Mo<sub>6</sub>SrTe<sub>8</sub> (#148) by r²SCAN+rVV10 => reflectivity (450 nm) 44 %, reflectivity (550 nm) 42 %, reflectivity (633 nm) 41 %, reflectivity (650 nm) 40 %
C6H9NO3 (Pca21) by r²SCAN+rVV10 => electric field gradient V<sub>zz</sub> at N -8.03 ×10²¹ V/m², asymmetry parameter η of the N EFG tensor 0.33, absolute value of the nuclear quadrupole coupling constant of nitrogen 3.97 MHz, highest N NQR frequency 3.31 MHz
TiPdNi<sub>2</sub>O<sub>6</sub> (#146) by r²SCAN+U => Curie temperature T<sub>C</sub> 30 K, magnetic transition temperature from mean-field theory (MFT) 41 K, Weiss temperature θ<sub>W</sub> -43 K, magnon bandwidth W 12 meV
Na3NpO4(OH)2·6H2O (C2/c) by r²SCAN+rVV10 => N<sub>v</sub> at 300 K 1.6e+21 cm^-3, energy separation between the two highest valence bands 0.00 eV
Pt<sub>3</sub>NiLa<sub>2</sub>Sb<sub>4</sub> (#115), recoil-free γ-ray resonance absorption by antimony-121 by r2SCAN meta-GGA => mean isomer shift δ with respect to InSb 0.94 mm/s
RhTcNaP<sub>2</sub> (#119) by r2SCAN meta-GGA => partial DOS of Tc 4d states at E<sub>F</sub> per eV and Tc atom 1.20, partial DOS of Rh 4d states at E<sub>F</sub> per eV and Rh atom 0.43, partial DOS of P 3p states at E<sub>F</sub> per eV and P atom 0.25
Ag<sub>2</sub>Se (#129) by r²SCAN+rVV10 shifted to the HSE06 gap => calculated absorption onset relative to the band gap 1.24 eV, photon energy at which the direct absorption coefficient reaches 10 μm⁻¹ 2.20 eV, optical absorption coefficient for vertical transitions at a wavelength of 589 nm 0.044 per μm, ideal PCE at 0.5 μm absorber thickness (direct transitions only) 6.2 %
SnAlAg<sub>2</sub>Se<sub>4</sub> (#82) by r²SCAN+rVV10 => DOS at the Fermi level 0.33 per eV per atom
VPd5Cu2 (I4/mmm) by r2SCAN meta-GGA => plasma frequency 3.10 eV, Fermi velocity v<sub>F</sub> (rms) 2.87 ×10⁵ m/s, bulk resistivity × electron mean free path 16.1 ×10⁻¹⁶ Ω m², lowest plasma frequency ω<sub>p</sub> 2.85 eV, largest intraband plasma frequency 3.21 eV, figure of merit ρλ along the optimal transport axis 14.6 ×10⁻¹⁶ Ω m²
HgF (#139) by r²SCAN+rVV10 => mean Hg Bader volume 22.9 Å3, mean F Bader volume 12.6 Å3
ScCuTe<sub>2</sub> (#160) by r²SCAN+rVV10 => mean Cu Bader volume 16.3 Å3, mean Sc Bader volume 11.8 Å3, mean Te Bader volume 38.0 Å3
Cu<sub>2</sub>Ni<sub>15</sub>Y<sub>2</sub> (#166) by r²SCAN with spin–orbit coupling => local orbital moment on Y for spin quantisation along the c axis -0.004 μB, yttrium orbital moment m<sub>orb</sub> for S ∥ a -0.002 μB
Pt<sub>6</sub>Ni<sub>6</sub>Y (#71) by r2SCAN meta-GGA => DOS at the Fermi level 0.75 per eV per atom
Ni<sub>6</sub>S<sub>5</sub> (#36) by r2SCAN meta-GGA => minimum nickel–sulfur bond distance d<sub>min</sub> 2.12 Å
Cr<sub>4</sub>GaCuSe<sub>8</sub> (#216) by r2SCAN meta-GGA => DOS at the Fermi level 0.012 per eV per atom
Ni<sub>2</sub>MnMg<sub>2</sub> (#71) by r2SCAN meta-GGA => reflectivity (450 nm) 51 %, reflectivity (550 nm) 57 %, reflectivity (633 nm) 61 %, reflectivity (650 nm) 62 %